- 4H-carborundum in P6_3mc, Si vacancy complexed with a Ge dopant on a Si site, hh configuration (hexagonal Si site + hexagonal Si site), total magnetic moment 3 μB for q = -1 and 2 μB for q = -2, metastable configuration for q = -2: HISS (remark: the spin is unsure; the pair isn't bound at some charges; such values missed their lab check) vertical optical emission energy, conduction band to defect, charge -1 before capture 0.37 eV, vertical excitation energy from the defect level to the CBM, initial charge state -2 1.24 eV, vertical transition energy for radiative hole capture, initial charge state -2 2.44 eV, Franck-Condon photoionization energy for hole release from charge -1 3.31 eV
- hexagonal gallium mononitride, H interstitial complexed with an In dopant on a Ga site, spin magnetic moments of 1 and 0 μB in charge states 0 and -1, respectively, metastable in charge state 0: HSE06 (remark: one charge is never the lowest (negative U); the pair isn't bound at some charges; such energies were too low in their lab check) vertical optical emission energy, conduction band to defect, charge 0 before capture 0.33 eV, vertical excitation energy from the defect level to the CBM, initial charge state -1 2.06 eV, vertical transition energy for radiative hole capture, initial charge state -1 1.15 eV, Franck-Condon photoionization energy for hole release from charge 0 2.89 eV
- monoclinic HfO2 in P21/c, W on Hf's site next to a vacancy of Hf, net spin 1 μB at charge +1 and 0 μB at charge 0, in a metastable form at charge 0: HSE06 (remark: one charge is never the lowest (negative U); the host also self-traps holes; such energies were too low in their lab check) vertical transition energy for radiative hole capture, initial charge state 0 0.35 eV, Franck-Condon photoionization energy for hole release from charge +1 3.43 eV
- monoclinic zirconium(IV) oxide, Cl dopant on an O site, O site with 3 Zr ligands, mean bond length 2.09 Å, net spin moment 1 μB when the charge is +2 and 0 μB when it is +1: DD-r²SCAN (remark: one charge is never the lowest (negative U); such values missed their lab check) vertical optical emission energy, conduction band to defect, charge +2 before capture 3.78 eV
- β-gallium sesquioxide, S dopant on an O site, O site with 3 Ga ligands, mean bond length 1.91 Å, net spin moment 1 μB when the charge is +1 and 0 μB when it is 0: DD-r²SCAN (remark: one charge is never the lowest (negative U); such values missed their lab check) vertical optical emission energy, conduction band to defect, charge +1 before capture 2.70 eV, vertical excitation energy from the defect level to the CBM, initial charge state 0 4.81 eV
- diamond cubic elemental silicon, Si interstitial complexed with a substitutional Au dopant, spin magnetic moments of 1 and 0 μB in charge states 0 and -1, respectively, metastable in charge state -1: HSE06 (remark: it has rearranged away from the named sites; one charge is never the lowest (negative U); such energies were too low in their lab check) vertical transition energy for radiative hole capture, initial charge state -1 1.13 eV
- HfZrO4 in Pc, Al on Hf's site, net spin 2 μB at charge +1 and 1 μB at charge 0: HSE06 (remark: the same atoms are lower as another defect; such energies were too low in their lab check) vertical optical emission energy, conduction band to defect, charge +1 before capture 3.56 eV